| formula | symmetry | case | functional | result | experiment |
|---|---|---|---|---|---|
| monoclinic NaAgMnTe2 | Cm, monoclinic | - | MACE-MPA-0 (machine-learned potential) | cell volume per atom 28.7 Å^3/atom | - |
| hexagonal Ti4MoCN2 | P-6m2, hexagonal | - | MACE-MPA-0 (machine-learned potential) | lowest optical phonon frequency at Γ (imaginary shown as negative) -34.54 1/cm | - |
| monoclinic Cu2CdSiS4 | C2, monoclinic | - | GW (G0W0 from r2SCAN) | calculated band gap 2.01 eV | Cu2CdSiS4 (wurtz-stannite, Pmn21): band gap 2.45 eV (300 K, indirect) |
| tetragonal SnCd3Se4 | I4/mmm, tetragonal | (001)-plane biaxial strain: -2% | DFT (r2SCAN) | lattice constant a 5.667 Å; lattice parameter c 11.64 Å; crystallographic density Dx 6.860 g/cm³; mean nearest-neighbour (NN) spacing 2.834 Å; shortest center-to-vertex distance in the Cd coordination polyhedron 2.833 Å; longest Cd–neighbour distance in the first coordination sphere 2.909 Å | - |